First-principles data

CaCs2Cl2I2 [I4/mmm] by GAM -> conduction-band effective mass 0.35 m₀
BaTa2S6 [C2/m] by DFT-r2SCAN -> conduction-band effective mass 0.85 m₀
ordered CdS0.2Te0.3Se0.5 [Pm] by DFT-r2SCAN -> conduction-band effective mass 0.10 m₀
InRhZrMg [F-43m] by LDA+SOC -> conduction-band effective mass 0.73 m₀
ordered BeMg0.5Zn2.5S4 [Amm2] by DFT-PBEsol (remark: doubtful: it relaxed to a cell whose proportions differ from the given one's by over 8%) -> conduction-band effective mass 0.22 m₀
Zn2SrK2S4 [C2/m] by DFT-r2SCAN -> conduction-band effective mass 0.31 m₀
Zr4Pb3SrSe12 [Pm] by DFT-r2SCAN -> conduction-band effective mass 0.75 m₀
ordered Mg2Si0.5Ge0.5O4 [Pmc2_1] by DFT-r2SCAN -> conduction-band effective mass 0.43 m₀